When zinc-blende GaSb in F-43m is calculated with r2SCAN, the mean lattice thermal conductivity at 300 K is 36.71 W/(m K) and the mean lattice thermal conductivity at 300 K with a single isotope of each element is 37.66 W/(m K). When it is measured, the thermal conductivity is 0.33 W/(cm K) (zincblende). When hexagonal MnCoGe in P63/mmc (+0.8% biaxial strain in the (10-10) plane) is calculated with r2SCAN, the net magnetic moment is 1.45 μB/atom. Experiment gives unstrained MnCoGe (Ni2In type, P63/mmc) a saturation moment per atom of 0.92 μB (approximate). When Ga2Al2P3Bi in P3m1 is calculated with PBEsol, the lowest optical phonon at the zone centre (negative if imaginary) is 33.87 cm⁻¹. When MgGaAlSe2STe in P1 is calculated with PET-OMAD-S+D3(BJ) (machine-learned potential), the bulk modulus is 40 GPa.